Q: What does RPBE on rescaled r²SCAN geometries give for a P interstitial defect (P_{i}) in tungsten (Pm-3n) (minimum-energy position, CN = 5 (P–W), via dissociation of PH3 into dissolved P and free H2) (remark: not checked against measurements)?
A: The solution energy (without zero-point energy) is 3.84 eV and the solution energy (with zero-point energy from r2SCAN) is 3.70 eV.

Q: What does optB86b-vdW on r²SCAN geometries give for interstitial Zn in MoP (P-6m2) (remark: not checked against measurements)?
A: The solution energy (against bulk Zn) is 4.54 eV.

Q: What does RPBE on r²SCAN geometries give for a Sb interstitial defect (Sb_{i}) in titanium disilicide (Cmcm) (remark: not checked against measurements; it pushes an atom of Si off its site)?
A: The solution energy (against bulk Sb) is 5.94 eV.

Q: What does r²SCAN give for a Fe interstitial defect (Fe_{i}) in iridium monosilicide (Pnma) (remark: not checked against measurements)?
A: The solution energy (against bulk Fe) is 1.48 eV.

Q: What does PBEsol on r²SCAN geometries give for Ge on Ta's site in Ta2C (P-3m1) (rich limits set by the pure elements or spontaneous vacancies, ignoring other compounds) (remark: not checked against measurements)?
A: The solution energy (Ta-rich, Ge from bulk Ge) is 3.18 eV and the solution energy (C-rich, Ge from bulk Ge) is 2.18 eV.

Q: What does DD-PBE0 on r²SCAN geometries give for an added Rh atom in a-As2Se3 (charge q = +1, EF − E_VBM = Eg/2, mean of the per-cell minimum-energy sites) (remark: not checked against measurements; a learned potential made the glass; the guest binds to a flaw of the glass in some cells)?
A: The solution energy (against a free Rh atom) is -5.55 eV.

Q: What does r²SCAN give for Bi on the Ti site (BiTi) in titanium trialuminide (I4/mmm) (element-rich limits at μi = μi(pure element) or where a vacancy formation energy reaches zero, other compounds neglected) (remark: not checked against measurements)?
A: The solution energy (Ti-rich, Bi from bulk Bi) is 4.44 eV and the solution energy (Al-rich, Bi from bulk Bi) is 2.70 eV.

Q: What does optB86b-vdW on r²SCAN geometries give for interstitial Rh in Hf (P63/mmc) (remark: not checked against measurements)?
A: The solution energy (against bulk Rh) is 1.19 eV.

Q: What does optB86b-vdW on r²SCAN geometries give for Be on N's site in Ta2N (P-31m) (the lowest of the inequivalent sites, rich limits set by the pure elements or spontaneous vacancies, ignoring other compounds) (remark: not checked against measurements)?
A: The solution energy (Ta-rich, Be from bulk Be) is 0.90 eV and the solution energy (N-rich, Be from bulk Be) is 4.00 eV.

Q: What does r²SCAN+rVV10 on rescaled r²SCAN geometries give for I trapped at a vacancy of C in TaC (Fm-3m) (I next to 6 Ta and 12 C, including the vacancy's formation, I taken from HI with release of H2, removed C referred to the pure element) (remark: not checked against measurements; the small cell strains the trapped impurity, raising its energy)?
A: The solution energy (without zero-point energy) is 9.30 eV and the solution energy (with zero-point energy from r2SCAN) is 9.33 eV.

Q: What does RPBE on r²SCAN geometries give for Hf on the W site (HfW) in tungsten semicarbide (P-31m) (remark: not checked against measurements)?
A: The solution energy (against bulk Hf and bulk W) is -1.32 eV.

Q: What does HSE06 on r²SCAN geometries give for an extra Fe atom in fluorosilicate glass (SiOF) with 7% F (charge 0, mean over cells' lowest sites) (remark: not checked against measurements; the glass is a bond-switching model)?
A: The solution energy (against a free Fe atom) is -0.60 eV.

Q: What does r²SCAN give for Sn on the Ti site (SnTi) in titanium diboride (P6/mmm) (element-rich limits at μi = μi(pure element) or where a vacancy formation energy reaches zero, other compounds neglected) (remark: not checked against measurements; may not be converged with the cell's size)?
A: The solution energy (Ti-rich, Sn from bulk Sn) is 7.83 eV and the solution energy (B-rich, Sn from bulk Sn) is 4.47 eV.

Q: What does r²SCAN+rVV10 on rescaled r²SCAN geometries give for the bound S–vacancy pair, with the vacancy on the C site, in tungsten carbide (P-6m2) (S coordinated by 6 W and 8 C, vacancy formation energy included, S from H2S releasing H2, removed C referenced to elemental C) (remark: not checked against measurements)?
A: The solution energy (without zero-point energy) is 0.84 eV and the solution energy (with zero-point energy from r2SCAN) is 0.79 eV.

Q: What does r²SCAN give for interstitial B in Ti2N (P42/mnm) (most stable site, B next to 6 Ti and 2 N, B taken from B2H6 with release of H2) (remark: not checked against measurements)?
A: The solution energy (without zero-point energy) is 0.69 eV and the solution energy (with zero-point energy) is 0.36 eV.

Q: What does r²SCAN give for the bound F–vacancy pair, with the vacancy on the Si site, in cobalt disilicide (Fm-3m) (F uptake from HF with H2 evolution, at a site bordered by 1 Si and 2 Co, counting the cost of creating the vacancy by moving one Si to its elemental phase) (remark: not checked against measurements)?
A: The solution energy (without zero-point energy) is 3.30 eV and the solution energy (with zero-point energy) is 3.24 eV.

Q: What does optB86b-vdW on r²SCAN geometries give for Os on the Nb site (OsNb) in niobium mononitride (P-6m2) (remark: not checked against measurements)?
A: The solution energy (against bulk Os and bulk Nb) is 4.52 eV.

Task: estimate the r²SCAN on r²SCAN+rVV10 geometries result for one N2 molecule in amorphous Zr2Al2O7 (at one cell's lowest site, centred 2.17 Å from the nearest atom of the undisturbed glass, closest contact N to Zr 2.47 Å) (remark: not checked against measurements; a learned potential made the glass; bonds of the glass change; for the intact gas, which may also react with the glass).
Answer: solution energy (from the free gas, negative if bound) 1.47 eV

Q: What does r²SCAN+rVV10 give for one triplet O2 molecule in borosilicate glass with four B to 15 Si (modelled as Si30B8O72) (at one cell's lowest site, centred 3.15 Å from the nearest atom of the undisturbed glass, closest contact O to O 3.07 Å) (remark: not checked against measurements; the glass is a bond-switching model; the search can miss sites where the gas takes an electron or reacts)?
A: The solution energy (from the free gas, negative if bound) is -0.33 eV and the zero-point correction to the solution energy is 0.02 eV.

Task: estimate the r²SCAN result for an added Co atom in a-Zr2Al2O7 (charge q = +2, EF − E_VBM = Eg/2, mean of the per-cell minimum-energy sites) (remark: not checked against measurements; a learned potential made the glass).
Answer: solution energy (against bulk Co) 0.71 eV and solution energy (against a free Co atom) -3.91 eV

Task: estimate the PBEsol on r²SCAN geometries result for Ge on the Sc site (GeSc) in AlSc (Pm-3m) (remark: not checked against measurements).
Answer: solution energy (against bulk Ge and bulk Sc) 1.28 eV

Q: What does r²SCAN give for Bi on Si's site in WSi2 (I4/mmm) (remark: not checked against measurements; may not be converged with the cell's size)?
A: The solution energy (against bulk Bi and bulk Si) is 4.71 eV.

Task: estimate the PBEsol on rescaled r²SCAN geometries result for B trapped at a vacancy of Al in Ti2AlN (P63/mmc) (B next to 6 Al and 6 Ti, including the vacancy's formation, B taken from α-rhombohedral B, removed Al referred to the pure element) (remark: not checked against measurements).
Answer: solution energy (without zero-point energy) 2.23 eV

Q: What does RPBE on r²SCAN geometries give for K on the Si site (KSi) in palladium silicide (P-62m) (most favorable crystallographically distinct site) (remark: not checked against measurements)?
A: The solution energy (against bulk K and bulk Si) is 3.42 eV.